Computed values

orthorhombic VCa3N3 (Cmcm), Va_{V}
functional: r²SCAN with HSE06 band edges
E(2+/3+) - E_VBM: 0.41 eV
E_CBM - E(2+/3+): 1.47 eV

cubic Rh2HgSe4 (Fd-3m), N_{Se}
functional: r²SCAN with HSE06 band edges
E(0/+) - E_VBM: 0.34 eV
E_CBM - E(0/+): 0.61 eV
E(-/0) - E_VBM: 0.41 eV
E_CBM - E(-/0): 0.54 eV